Computed values

We ran r2SCAN+rVV10 on In2 Se5 (Cc) and found that its mean on site force constant (In) is 131 N/m and its mean on site force constant (Se) is 109 N/m.
When Sr2Bi2Se5 (P-3m1) is calculated with r2SCAN+rVV10, the mean on site force constant (Sr) is 84 N/m, the mean on site force constant (Bi) is 82 N/m and the mean on site force constant (Se) is 74 N/m.
We ran DFT (r2SCAN) on Cd1 O7 S2 (P21/c) and found that its mean on site force constant (Cd) is 136 N/m, its mean on site force constant (S) is 1242 N/m and its mean on site force constant (O) is 387 N/m.
When orthorhombic perovskite SrZrO3 (Pnma) is calculated with DFT (r2SCAN), the mean on site force constant (Sr) is 106 N/m, the mean on site force constant (Zr) is 353 N/m and the mean on site force constant (O) is 166 N/m.
When Ge2 Mg6 Si1 (Immm) is calculated with DFT (r2SCAN), the mean on site force constant (Mg) is 74 N/m, the mean on site force constant (Ge) is 111 N/m and the mean on site force constant (Si) is 114 N/m.
We ran r2SCAN+U on cubic Mn-I boracite (Mn3B7O13I) and found that its mean on site force constant (Mn) is 133 N/m, its mean on site force constant (B) is 512 N/m, its mean on site force constant (O) is 410 N/m and its mean on site force constant (I) is 64 N/m.
When Co1 O1 Se1 Sr1 (P63mc) is calculated with DFT (r2SCAN), the mean on site force constant (Sr) is 108 N/m, the mean on site force constant (Co) is 159 N/m, the mean on site force constant (O) is 152 N/m and the mean on site force constant (Se) is 113 N/m.
When Ag1 In5 S4 Se4 (P-42m) is calculated with r2SCAN+rVV10, the mean on site force constant (Ag) is 52 N/m, the mean on site force constant (In) is 149 N/m, the mean on site force constant (Se) is 123 N/m and the mean on site force constant (S) is 121 N/m.
When RbGaH2 (Pnma) is calculated with DFT (r2SCAN), the mean on site force constant (Rb) is 28 N/m, the mean on site force constant (Ga) is 178 N/m and the mean on site force constant (H) is 62 N/m.
We ran r2SCAN+rVV10 on Ho1 Na1 Se2 (R-3m) and found that its mean on site force constant (Na) is 32 N/m, its mean on site force constant (Ho) is 127 N/m and its mean on site force constant (Se) is 96 N/m.
We ran DFT (r2SCAN) on cubic ZnIn2S4 and found that its mean on site force constant (Zn) is 79 N/m, its mean on site force constant (In) is 130 N/m and its mean on site force constant (S) is 125 N/m.
When ordered CuIn0.5Al0.5Se2 (I-4) is calculated with DFT (r2SCAN), the mean on site force constant (Cu) is 58 N/m, the mean on site force constant (In) is 138 N/m, the mean on site force constant (Al) is 161 N/m and the mean on site force constant (Se) is 139 N/m.
We ran r2SCAN+U on Ba2 Hf1 O6 V1 (I4/mmm) and found that its mean on site force constant (Ba) is 124 N/m, its mean on site force constant (Hf) is 341 N/m, its mean on site force constant (V) is 309 N/m and its mean on site force constant (O) is 164 N/m.
We ran r2SCAN+U on F6 Ga1 Ni1 Pd1 (C2/c) and found that its mean on site force constant (Ni) is 239 N/m, its mean on site force constant (Pd) is 87 N/m, its mean on site force constant (Ga) is 360 N/m and its mean on site force constant (F) is 131 N/m.
When Bi2 Te1 (P-3m1) is calculated with r2SCAN+rVV10, the mean on site force constant (Bi) is 78 N/m and the mean on site force constant (Te) is 62 N/m.
When Cs2 Ge1 Li2 O4 (P-1) is calculated with DFT (r2SCAN), the mean on site force constant (Cs) is 47 N/m, the mean on site force constant (Li) is 79 N/m, the mean on site force constant (Ge) is 568 N/m and the mean on site force constant (O) is 191 N/m.
We ran r2SCAN+rVV10 on Cu1 In1 Se4 Sn1 (I-4) and found that its mean on site force constant (Cu) is 63 N/m, its mean on site force constant (In) is 139 N/m, its mean on site force constant (Sn) is 183 N/m and its mean on site force constant (Se) is 119 N/m.
We ran r2SCAN+U on Cu1 Ni1 O2 (C2/m) and found that its mean on site force constant (Cu) is 217 N/m, its mean on site force constant (Ni) is 202 N/m and its mean on site force constant (O) is 182 N/m.
We ran r2SCAN+rVV10 on S6 Sn5 (C2/m) and found that its mean on site force constant (Sn) is 68 N/m and its mean on site force constant (S) is 53 N/m.
We ran DFT (r2SCAN) on La2 O1 (P4/mmm) and found that its mean on site force constant (La) is 70 N/m and its mean on site force constant (O) is 68 N/m.
We ran r2SCAN+U on Ca3 Mn1 O4 (C2/m) and found that its mean on site force constant (Ca) is 163 N/m, its mean on site force constant (Mn) is 92 N/m and its mean on site force constant (O) is 123 N/m.
We ran DFT (r2SCAN) on Mg1 O1 Y3 (Pm-3m) and found that its mean on site force constant (Y) is 102 N/m, its mean on site force constant (Mg) is 68 N/m and its mean on site force constant (O) is 98 N/m.
We ran DFT (r2SCAN) on SrPdPt2O6 (Cmmm) and found that its mean on site force constant (Sr) is 160 N/m, its mean on site force constant (Pd) is 310 N/m, its mean on site force constant (Pt) is 594 N/m and its mean on site force constant (O) is 247 N/m.
We ran r2SCAN+U on Mg2 O8 Ta2 V1 (C2/c) and found that its mean on site force constant (Mg) is 180 N/m, its mean on site force constant (Ta) is 581 N/m, its mean on site force constant (V) is 204 N/m and its mean on site force constant (O) is 236 N/m.